Computed values

At the DD-r²SCAN level, the point defect Sb_Si in Si2N2O (disilicon dinitride oxide) (space group Cmc21, #36) (M_tot = 0 μ_B at q = +1, M_tot = 1 μ_B at q = 0) (remark: such values missed their lab check) shows a Franck–Condon shift d_FC in charge state +1, from the geometry of charge state 0 of 1.92 eV, a S (q = +1, from the q = 0 geometry) of 62, an accepting-mode phonon energy ħΩ for charge state +1, along the +1/0 configuration coordinate of 28 meV, a Franck–Condon shift d_FC in charge state 0, from the geometry of charge state +1 of 1.90 eV, a S (q = 0, from the q = +1 geometry) of 51 and an accepting-mode phonon energy ħΩ for charge state 0, along the +1/0 configuration coordinate of 34 meV. According to DFT-HSE06, the point defect H_i in 3C-silicon carbide (space group F-43m, #216) (total magnetic moment 1 μB for q = 0 and 0 μB for q = -1, metastable configuration at q = 0) (remark: one charge is never the lowest (negative U); such values missed their lab check) has a Franck–Condon shift d_FC in charge state 0, from the geometry of charge state -1 of 0.51 eV, a S (q = 0, from the q = -1 geometry) of 7.4, an accepting-mode phonon energy ħΩ for charge state 0, along the 0/-1 configuration coordinate of 65 meV, a Franck–Condon shift d_FC in charge state -1, from the geometry of charge state 0 of 0.50 eV, a S (q = -1, from the q = 0 geometry) of 7.0 and an accepting-mode phonon energy ħΩ for charge state -1, along the 0/-1 configuration coordinate of 65 meV. At the DFT-r2SCAN level, Mg on Hf's site next to interstitial H in HfZrO4 (space group Pc) (net spin 1 μB at charge -2 and 0 μB at charge -3) (remark: one charge is never the lowest (negative U); the pair isn't bound at some charges; such values missed their lab check) shows a Franck–Condon shift d_FC in charge state -2, from the geometry of charge state -3 of 2.06 eV. At the DFT-r2SCAN level, the (B_Si–Si_N) defect complex in β-silicon nitride (space group P63/m, #176) (N site in a shell of 3 Si, mean radius 1.74 Å, charge states -1 and -2 with net moments of 1 μB and 0 μB respectively, the -1 state being metastable) (remark: one charge is never the lowest (negative U); the same atoms are lower as another defect; such values missed their lab check) shows a Franck–Condon shift d_FC in charge state -1, from the geometry of charge state -2 of 0.92 eV, a S (q = -1, from the q = -2 geometry) of 26, an accepting-mode phonon energy ħΩ for charge state -1, along the -1/-2 configuration coordinate of 29 meV, a Franck–Condon shift d_FC in charge state -2, from the geometry of charge state -1 of 0.93 eV, a S (q = -2, from the q = -1 geometry) of 25 and an accepting-mode phonon energy ħΩ for charge state -2, along the -1/-2 configuration coordinate of 31 meV. At the HISS level, W on Hf's site next to a vacancy of Hf in monoclinic HfO2 (space group P21/c) (net spin 0 μB at charge 0 and 1 μB at charge -1) (remark: one charge is never the lowest (negative U); such values missed their lab check) shows a Franck–Condon shift d_FC in charge state -1, from the geometry of charge state 0 of 3.18 eV. According to DFT-HSE06, the (F_O–Sn_Si) defect complex in quartz (silica) (space group P3221, #154) (total magnetic moment 1 μB for q = 0 and 0 μB for q = -1, metastable configuration at q = 0) (remark: it has rearranged away from the named sites; such values missed their lab check) has a Franck–Condon shift d_FC in charge state 0, from the geometry of charge state -1 of 1.41 eV and a Franck–Condon shift d_FC in charge state -1, from the geometry of charge state 0 of 1.59 eV. According to DFT-HSE06, the point defect As_O in monoclinic zirconia (O site in a shell of 4 Zr, mean radius 2.21 Å, charge states +3 and +2 with net moments of 0 μB and 1 μB respectively, the +2 state being metastable) (remark: it has rearranged away from the named sites; one charge is never the lowest (negative U); from an extrapolated curve; such values missed their lab check) has a Franck–Condon shift d_FC in charge state +2, from the geometry of charge state +3 of 0.74 eV and a S (q = +2, from the q = +3 geometry) of 16. According to DD-r²SCAN, a vacancy of P in zinc-blende GaP (space group F-43m) (net spin 1 μB at charge -2 and 0 μB at charge -3) (remark: one charge is never the lowest (negative U); the same atoms are lower as another defect; such values missed their lab check) has a Franck–Condon shift d_FC in charge state -2, from the geometry of charge state -3 of 0.45 eV, a S (q = -2, from the q = -3 geometry) of 43, an accepting-mode phonon energy ħΩ for charge state -2, along the -2/-3 configuration coordinate of 10 meV, a Franck–Condon shift d_FC in charge state -3, from the geometry of charge state -2 of 0.44 eV, a S (q = -3, from the q = -2 geometry) of 29 and an accepting-mode phonon energy ħΩ for charge state -3, along the -2/-3 configuration coordinate of 14 meV. At the DFT-HSE06 level, the (N_O–Zn_Ga) defect complex in InGaZnO4 (IGZO) (space group P2/m, #10) (cation-ordered cell, O site with 2 Ga + 2 Zn neighbours and average bond length 2.03 Å, M = 1 μB at charge -1, M = 0 μB at charge -2) (remark: the pair isn't bound at some charges; such values missed their lab check) shows a Franck–Condon shift d_FC in charge state -1, from the geometry of charge state -2 of 1.08 eV, a S (q = -1, from the q = -2 geometry) of 48, an accepting-mode phonon energy ħΩ for charge state -1, along the -1/-2 configuration coordinate of 18 meV, a Franck–Condon shift d_FC in charge state -2, from the geometry of charge state -1 of 1.23 eV, a S (q = -2, from the q = -1 geometry) of 47 and an accepting-mode phonon energy ħΩ for charge state -2, along the -1/-2 configuration coordinate of 23 meV. At the HISS level, the point defect H_i in BN (boron nitride) (space group F-43m, #216) (total magnetic moment 1 μB for q = 0 and 0 μB for q = -1, metastable configuration at q = 0) (remark: such values missed their lab check) shows a Franck–Condon shift d_FC in charge state 0, from the geometry of charge state -1 of 2.11 eV, a S (q = 0, from the q = -1 geometry) of 19, an accepting-mode phonon energy ħΩ for charge state 0, along the 0/-1 configuration coordinate of 110 meV, a Franck–Condon shift d_FC in charge state -1, from the geometry of charge state 0 of 1.38 eV, a S (q = -1, from the q = 0 geometry) of 12 and an accepting-mode phonon energy ħΩ for charge state -1, along the 0/-1 configuration coordinate of 107 meV. At the r²SCAN+rVV10 with HSE06 band edges level, the point defect Be_W in 2H-tungsten diselenide (remark: a lower state may be missing; unreliable, as a larger cell changes the relaxation energy greatly) shows a Franck–Condon relaxation energy on hole trapping by the -2 charge state of 0.17 eV. According to DFT-HSE06, Ce on Si's site in diamond cubic Si (space group Fd-3m) (remark: not converged with the cell's size; a charge may not be stable; not checked against measurements) has a Franck–Condon relaxation energy on hole trapping by the 0 charge state of 0.18 eV, a lower-bound estimate of the Huang–Rhys parameter S for hole trapping in charge state 0 of 6.6, a classical NMP hole-capture barrier (initial charge state 0) of 0.25 eV and a PL band maximum ħω_max for radiative capture of a VBM hole in charge state 0 of 0.43 eV.